First-principles data

LaSnOSe$_2$ (P4/nmm, #129); r2SCAN+rVV10; Im ε$_{inter}$ at ħω = 0.5 eV 0.21; Im ε$_{inter}$ at ħω = 0.75 eV 0.84; Im ε$_{inter}$ at ħω = 1 eV 1.8; Im ε$_{inter}$ at ħω = 1.25 eV 4.2; Im ε$_{inter}$ at ħω = 1.5 eV 6.4; Im ε$_{inter}$ at ħω = 2 eV 3.2
Nb7W (I4/mmm); r²SCAN; Im ε$_{inter}$ at ħω = 3 eV 20; Im ε$_{inter}$ at ħω = 5 eV 24